First-principles data

compound  symmetry  case  functional  remark  result
diamond cubic Si  Fd-3m  (Si_i + Ge_Si) complex, spin magnetic moments of 0 and 1 μB in charge states +2 and +1, respectively  HISS  one charge is never the lowest (negative U); the carrier changes its orbital on the way; such barriers missed their lab check, and real ones can be far lower  non-radiative electron-capture barrier by Marcus theory, starting from charge state +2 0.03 eV; classical thermal barrier for hole capture from the 1D configuration-coordinate model, starting charge state +1 0.14 eV; nonradiative hole capture barrier in the Marcus approximation, charge state +1 before capture 0.20 eV
4H-SiC  -  (F_i + F_C) complex, at the k site of C, total magnetic moment 0 μ_B for q = +2 and 1 μ_B for q = +1  DD-r2SCAN  such barriers missed their lab check, and real ones can be far lower  non-radiative electron-capture barrier by Marcus theory, starting from charge state +2 0.98 eV
beta-Si3N4  -  (C_Si + C_Si) complex, overall spin moment 0 μB when the defect charge is -2, 1 μB when it is -3, metastable arrangement when it is -2  HISS  it has rearranged away from the named sites; one charge is never the lowest (negative U); the carrier changes its orbital on the way; one vibration describes it poorly; such barriers missed their lab check, and real ones can be far lower  non-radiative electron-capture barrier by Marcus theory, starting from charge state -2 0.10 eV
ZB GaAs  -  (V_Ga + Si_As) complex, spin magnetic moments of 0 and 1 μB in charge states -2 and -3, respectively  HISS  the pair isn't bound at some charges; other motions may carry the capture; such barriers missed their lab check, and real ones can be far lower  nonradiative hole capture barrier in the Marcus approximation, charge state -3 before capture 1.71 eV
monoclinic HfO2  -  (V_Hf + W_Hf) complex, spin magnetic moments of 0 and 1 μB in charge states 0 and -1, respectively  DD-r2SCAN  one charge is never the lowest (negative U); the carrier changes its orbital on the way; one vibration describes it poorly; the host also self-traps holes; from an extrapolated curve; such barriers missed their lab check, and real ones can be far lower  nonradiative hole capture barrier in the Marcus approximation, charge state -1 before capture 0.17 eV